DFT results

formula  symmetry  case  theory  remark  result  experiment
Si3C2  Pnna  -  r2SCAN  -  shear elastic modulus 131 GPa; Young's modulus E 316 GPa  -
Ba4ZnInNb2O12  P4/mmm  (001) surface  r2SCAN  -  γ_surf 0.98 J/m2  -
lithium aluminum nitride  No. 206  -  r²SCAN+rVV10  -  net magnetic moment μ 0.00 Bohr magnetons per atom  -
pseudowollastonite-type barium metagermanate  -  -  HSE06  -  formation enthalpy -2.38 eV/atom  -
Eu4Hf13N21  C2/m  -  r2SCAN  -  ρ_calc 10.97 g/cc; energy relative to competing phases 21 meV per atom; cohesive energy 6.85 eV/atom; density of states at the Fermi energy 0.34 per eV per atom  -
beta-lutetium disilicate  -  -  r²SCAN+rVV10  -  net magnetic moment μ 0.00 Bohr magnetons per atom  -
uranium hafnium carbide UHfC2  No. 166  -  r2SCAN  -  formation enthalpy -0.66 eV/atom  -
zinc blende beryllium telluride  -  -  G0W0@r²SCAN  -  quasi-particle gap from single-shot GW 3.23 eV  band gap 2.8 eV (indirect)
Cs2MgSn intermetallic  No. 63  (310) face  r2SCAN  perhaps lowered by a distortion  γ_surf 0.15 J/m2  -
LaIr2Si2  I4/mmm  (103) surface  r2SCAN  -  γ_surf 1.56 J/m2  -
Ba2WO2N2  No. 14  -  r2SCAN  -  volume per atom 19.0 Å^3/atom  -
diiron nickel tetraoxide  No. 122  -  HSE06  -  calculated bandgap energy 2.93 eV  -